{"formula": "AgRuTeO6", "sg": "P-31c", "xc": "r2SCAN", "Ag 4d orbital occupancy per atom": 9.8, "centre of gravity of the occupied Ag 4d states with respect to the top of the valence band [eV]": -1.56, "Ru 4d orbital occupancy per atom": 5.6, "centre of gravity of the occupied Ru 4d states with respect to the top of the valence band [eV]": -4.49, "Te 5s orbital occupancy per atom": 0.8, "centre of gravity of the occupied Te 5s states with respect to the top of the valence band [eV]": -10.55}